Calculated properties

We ran DFT-r2SCAN on Ag4Zn in C2/m and found that its a-axis length is 4.853 angstrom, its unit cell dimension b is 14.70 angstrom and its c-axis lattice parameter is 2.912 angstrom.

When Mn substituting for Fe in La2FeIr3P4 in P-4m2 (1 in 4) is calculated with DFT-PBEsol (remark: doubtful), the D(E) averaged from about 0.4 eV below to about 0.4 eV above EF is 0.528 states/eV per atom, the spin polarization P close to the Fermi level is -1.25 %, the total spin moment per cell is 0.857 μB and the maximum spin magnetic moment on a single atom is 1.898 μB.

We ran PET-OMat-S+D3(BJ) (machine-learned potential) on TiSi3C4 in Cm and found that its GH is 115.4 GPa, its Young's modulus E in the Hill approximation is 290.3 GPa, its Voigt-Reuss-Hill Poisson ratio ν_VRH is 0.258, its longitudinal wave speed cL in a polycrystal is 10.17 km/s, its shear sound speed (polycrystalline) is 5.811 km/s and its Debye characteristic temperature from elastic data is 866.0 K.

We ran DFT-HSE06 on a neutral Fe-site vacancy (V_Fe) (site 2 of 3) in Hf6Fe5Ni in Immm (pure-element reservoirs, 24-atom supercell) (remark: doubtful: it includes the strain energy of another functional's geometry) and found that its formation energy is 0.49 eV.

We ran DFT-r2SCAN on Y15LuAs2P6Te8 in Cm and found that its D(E) averaged from about 0.4 eV below to about 0.4 eV above EF is 0.346 states/eV per atom.

We ran SevenNet-0 (machine-learned potential) on La3RhNi2Sn3 in P-62m and found that its lowest optical phonon frequency at Γ (imaginary shown as negative) is 58.85 cm-1.

When Au2SiO3 in Cc is calculated with DFT-r2SCAN, the directional harmonic mean hole mass ⟨1/mh*⟩⁻¹ is 1.524 m0 and the median optical transition energy is 6.379 eV.

When Co4CuAl5 in P4/mmm is calculated with HSE12s, the calculated band gap is 0.00 eV.

We ran DFT-HSE06 on an InGa4As2Sb3(100) slab in I-4m2 (6.4 Å slab) (remark: doubtful: it includes the strain energy of another functional's geometry) and found that its surface energy per unit area is 0.54 J/m2.

When a VAu3(100) slab in P4/nmm (9.3 Å slab) is calculated with BEEF-vdW, the D(E) averaged from about 0.2 eV below to about 0.2 eV above EF is 0.489 states/eV per atom.

When Si substituting for N (Si_N) in InGaNSb in Pmn21 (1/8 substitution) is calculated with DFT (LDA), the D(E) averaged from about 0.4 eV below to about 0.4 eV above EF is 0.135 states/eV per atom.

When In2GaAlN4 in I-4 is calculated with DFT-HSE06, the calculated largest energy gap near the Fermi level is 2.079 eV and the calculated energy gap between occupied and unoccupied states is 2.079 eV.